We ran DFT (r2SCAN) on a substitutional Ge impurity at the Al site in khatyrkite (Al<sub>2</sub>Cu) (remark: not checked against measurements) and found that its relaxation volume is 1.4 Å³, its slope of the formation energy with tensile biaxial strain in the (001) plane is 17 meV/% and its slope of the formation energy with tensile strain under uniaxial stress along [100] is 5 meV/%.

When CO adsorbed on bare Ru(0001) (coverage 0.99 per nm², intact) is calculated with RPBE (remark: the same calculation in r2SCAN+rVV10 missed its lab check), the adsorption energy (negative if bound) is -1.68 eV.

We ran r2SCAN+rVV10 on a rutile-type TiO<sub>2</sub>–SiO<sub>2</sub> superlattice with (101) interfaces (alternating blocks of 1 and 3 cation layers, unstressed cell, SG P21) (remark: not checked against measurements) and found that its effective coordination number of Si is 5.9, its largest displacement of Si from its ideal site is 0.11 Å and its largest displacement of O from its ideal site is 0.20 Å.

We ran DFT (PBEsol) on AlRu (No. 221) (isotropic in-plane tensile strain, (111) orientation, out-of-plane lattice spacing optimized) (remark: not checked against measurements; in r2SCAN an instability sets in before the peak) and found that its ideal biaxial strength (first peak of the true stress) is 36.8 GPa and its engineering biaxial strain at the peak stress is 20 %.